- ordered TiPtGe0.5Si0.5 (Pm): MS1 calculated widest gap near the Fermi level 1.168 eV, calculated gap between filled and empty levels 1.168 eV
- Ga5AlP2As4 (Pmm2): DFT-PBEsol calculated widest gap near the Fermi level 1.034 eV, calculated gap between filled and empty levels 1.034 eV
- ZrSn3S5Se3 (P3m1), neutral V_S (site 4 of 5), 36-site supercell: DD-r2SCANH calculated widest gap near the Fermi level 1.582 eV, calculated gap between filled and empty levels 1.582 eV
- MgCd2S3 (Cm): DFT-PBEsol calculated widest gap near the Fermi level 1.654 eV, calculated gap between filled and empty levels 1.654 eV
- Ge2As2Te5 (P-3m1), vanadium substituting for Ge, 1 out of 8: DFT-HSE06 calculated widest gap near the Fermi level 0.499 eV, calculated gap between filled and empty levels 0.499 eV, net spin moment of the cell 3 μB, largest spin moment on one atom 2.747 μB
- GaAl6P7 (R3), Cd_Al (site 2 of 2), 1 out of 12: DFT-HSE06 calculated widest gap near the Fermi level 2.145 eV, calculated gap between filled and empty levels 0.000 eV
- ordered W0.5Mo0.5S1.5Te0.5 (R3m), neutral Te_Mo, 54-site supercell: HSE06+D3(BJ) (remark: doubtful: the moment doesn't fit the electron count, so bands are partly filled on this k-mesh) calculated widest gap near the Fermi level 0.213 eV, calculated gap between filled and empty levels 0.000 eV, net spin moment of the cell 1 μB, largest spin moment on one atom 0.187 μB
- TlGaO2 (Ima2): vdW-DF3-opt1 calculated widest gap near the Fermi level 2.195 eV, calculated gap between filled and empty levels 2.195 eV